Calculated properties

* amorphous AlYO₃/4H-SiC interface: dielectric-dependent PBE0 (remark: a learned potential made the glass) calculated insulator gap 6.42 eV
* amorphous Al0.5P0.5O1.22N0.52 on 4H-SiC: dielectric-dependent PBE0 (remark: a learned potential made the glass) calculated insulator gap 7.11 eV
* amorphous Zr1O1.22N0.52 on 4H-SiC: dielectric-dependent PBE0 (remark: a learned potential made the glass) calculated insulator gap 3.94 eV
* amorphous BeSiO3 on GaN: dielectric-dependent PBE0 (remark: a learned potential made the glass) calculated insulator gap 8.98 eV
* amorphous Mg₀.₅Si₀.₅O₁.₀₉N₀.₂₇/4H-SiC interface: dielectric-dependent PBE0 (remark: a learned potential made the glass) calculated insulator gap 6.35 eV
* amorphous BeO/GaN interface: dielectric-dependent PBE0 (remark: a learned potential made the glass) calculated insulator gap 8.34 eV